Calculated properties

PBEsol + Boltzmann transport with a constant mean free path predicts that tetragonal LaCu2Sn2 in P4/nmm, tetragonal (r2SCAN-optimized geometry) (remark: the same calculation in r2SCAN missed its lab check) has a Hall carrier density at 295 K from the absolute value of the average Hall coefficient of 1.97 ×10²² cm⁻³ and a Hall mobility at 295 K divided by the mean free path in nm of 1.84 cm²/(V s).